Calculated properties

Task: estimate the r²SCAN result for Tc incorporated on the Zr sublattice in m-zirconia (charge +3, atom: Zr with 7 O at 2.04 to 2.34 Å, 4.0 Å from the defect).
Answer: ground-state Bader charge of Zr 2.67 e and shift in the QTAIM atomic charge of Zr from its value in the defect-free crystal 0.01 e